{"formula": "K4Y3NpS8", "sg": "R-3m", "case": "237Np Mössbauer spectrum", "xc": "r2SCAN+rVV10", "isomer shift at Np nuclei (NpAl₂ standard) [mm/s]": 20}
{"formula": "K₃NpSe₄", "sg": "P2/c", "case": "237Np Mössbauer spectrum", "xc": "r2SCAN+rVV10", "isomer shift at Np nuclei (NpAl₂ standard) [mm/s]": -13}
{"formula": "K₃NpCl₇", "sg": "Cm", "case": "237Np Mössbauer spectrum", "xc": "r2SCAN", "isomer shift at Np nuclei (NpAl₂ standard) [mm/s]": -2}
{"formula": "Rb₂YNpSe₄", "sg": "P2/m", "case": "237Np Mössbauer spectrum", "xc": "r2SCAN+rVV10", "isomer shift at Np nuclei (NpAl₂ standard) [mm/s]": 24}
{"formula": "Tl₂NpSnS₄", "sg": "P2/m", "case": "237Np Mössbauer spectrum", "xc": "r2SCAN+rVV10", "isomer shift at Np nuclei (NpAl₂ standard) [mm/s]": -1}
{"formula": "CuInNpSe3", "sg": "Cmcm", "case": "237Np Mössbauer spectrum", "xc": "r2SCAN+rVV10", "isomer shift at Np nuclei (NpAl₂ standard) [mm/s]": 3}
{"formula": "Cs₂Li₂NpTe₄", "sg": "C2/m", "case": "237Np Mössbauer spectrum", "xc": "r2SCAN+rVV10", "isomer shift at Np nuclei (NpAl₂ standard) [mm/s]": 5}
{"formula": "BaFeNpO₅", "sg": "C2/c", "case": "237Np Mössbauer spectrum", "xc": "r2SCAN", "isomer shift at Np nuclei (NpAl₂ standard) [mm/s]": -58}